Simulation summary

Within HISS, a silicon vacancy near the interface between SiO₂ and Si₀.₅Ge₀.₅(001) strained to the Si lattice (7.9 Å deep in Si₀.₅Ge₀.₅ from interface 1, site coordinated by 2 Ge and 2 Si) (remark: one site in one model; one charge is only metastable; the defect moves or rebonds away from this site; the same calculation in HSE06 missed its lab check) is found to have an ε(-2/-3) − E_VBM, Si₀.₅Ge₀.₅ of 1.28 eV.